| compound | functional | shortest nearest-neighbor distance across the interface [Å] | interfacial dipole energy [eV] |
|---|---|---|---|
| Pnma HfSi(001) on Pnma GeSe(100) | r2SCAN+rVV10 | 2.44 | 0.01 |
| Nb4N5(001) on a HgCdO2(11-1) substrate | r2SCAN+rVV10 | 1.82 | -1.00 |
| ditantalum nitride (10-10) on a ferric oxide (01-12) substrate | r2SCAN+rVV10 | 1.96 | -0.34 |
| I4/mcm Hf2Si(001) on F-43m AlP(110) | r2SCAN+rVV10 | 2.52 | -0.52 |
| Hf2Te(100) on a calcium chromate (101) substrate | r2SCAN+rVV10 | 2.00 | 0.69 |
| bcc tungsten(110) on a bismuth stannate (110) substrate | r2SCAN+rVV10 | 1.81 | 0.62 |
| zirconium(10-10) on a disilicon dinitride oxide (110) substrate | r2SCAN+rVV10 | 2.13 | -0.56 |
| lead(111) on a SnF3(111) substrate | r2SCAN+rVV10 | 2.64 | -1.01 |
| bismuth(0001) on a BaAgP(0001) substrate | r2SCAN+rVV10 | 3.66 | 2.15 |
| platinum silicide (011) on a Na2HgO2(001) substrate | r2SCAN+rVV10 | 1.57 | 1.57 |
| molybdenum disilicide (001) on a CdZnTe2(001) [zincblende (100)] substrate | r2SCAN+rVV10 | 2.61 | 0.21 |
| 1T'-MoTe2(001) on a calcium fluoride (111) substrate | r2SCAN+rVV10 | 3.31 | 0.03 |